DFT results

According to HSE06, on the structure from r2SCAN+rVV10, CuAlTe2 (I-42d) has an electronic permittivity in HSE06 of 7.80.

According to r2SCAN+rVV10, CdHgSiSe4 (#82) has a volume of 26 Å³/atom.

According to HSE06, MgLaGeH (#187) has a magnetic moment of 0.0 μB/atom.

At the PBE level, Ba2IrGa (Amm2) shows a formation energy of -0.3 eV/atom.

At the rev-vdW-DF2 level, HfMgH4 (#123) shows a density of 6.67 g/cm³, an energy above competing phases of 39 meV/atom and a states at Fermi level of 0.18 per eV per atom.

According to PBEsol, NbO2 (#60) has a density of 5.95 g/cm³ and a states at Fermi level of 0.49 per eV per atom. When NbO2 (tetragonal, I41/a) is measured, the density is 5.9 g/cm³ (theoretical density).

According to PBEsol, YbAg (Pm-3m) has a logarithmic mean energy of the phonons that couple of 7.6 meV and a product of λ and the phonons' mean square energy of 15 meV².

According to r2SCAN, NbScB3 (#63) has a phonon-limited resistivity at 300 K along the best direction in r2SCAN of 8.63 μΩ cm.

At the PBEsol level, Zr6PbSn (Pm-3) shows a density of 8.30 g/cm³ and a states at Fermi level of 1.61 per eV per atom.

According to r2SCAN, Be2Pd3Dy (#191) has a bulk modulus of 143 GPa.

According to r2SCAN, half-Heusler TiRhSb (F-43m) has a volume of 19 Å³/atom.

At the r2SCAN level, Li2KPS4 (#121) shows a formation energy of -1.1 eV/atom.